{"compound": "N2(ads) on Ru(0001) at a preadsorbed dmpd coverage of 1.3 nm⁻²", "system": "1.59 nm² cell, dmpd: 2,4-dimethylpentadienyl", "method": "rev-vdW-DF2", "remark": "this method missed its lab check on clean surfaces; the clean surface's cell may differ in width", "weakening of adsorption relative to the clean surface (positive if weaker) [eV]": 0.00}